DFT results

RuRh8 (I4/mmm), -1% biaxial strain in the (001) plane
functional: PET-OMAD-S (machine-learned potential)
volume: 13 Å3/atom

MgZn3STe3 (Amm2), +2% uniaxial strain along [100], other dimensions held
functional: GW (G0W0 from PBE)
calculated minimum direct band gap: 1.331 eV

orthorhombic intermetallic Zr3Nb3Ir2 (Pmm2)
functional: PBEsol+DMFT
largest persistent d-electron local moment in the paramagnet: 0.062 μ_B
largest instantaneous d-shell magnetic moment: 1.741 μ_B
m*/m_band: 1.050

trigonal hafnium tin selenide HfSn4Se10 (P-3m1), +1.5% biaxial strain in the (0001) plane, other dimensions held
functional: r2SCAN+D3(BJ)
mean nearest-neighbour distance: 2.718 Å
shortest Sn–neighbor distance in the first coordination shell: 2.725 Å
d_max from Sn to its first coordination shell: 2.725 Å

orthorhombic intermetallic CaNi2Pd2Ga6 (Amm2)
functional: PET-OMat-S (machine-learned potential)
ΔEf: -0.5 eV/atom

rhombohedral intermetallic MgSmPd4In2 (R-3m)
functional: PBEsol+SOC
DOS within ~0.2 eV of EF: 1.460 states/eV per atom
maximum site-projected spin moment: 5.309 μ_B
largest absolute orbital contribution to an atom's magnetic moment: 2.129 μ_B

monoclinic Li6H2ClF3 (Cm)
functional: hybrid DFT (HSE06)
volume: 10 Å3/atom

tetragonal BaMn2PAs (I4mm)
functional: DFT (PBEsol)
length of lattice vector a: 3.792 Å
lattice parameter c: 12.91 Å
mass density: 6.315 g/cm3
mean nearest-neighbour distance: 2.477 Å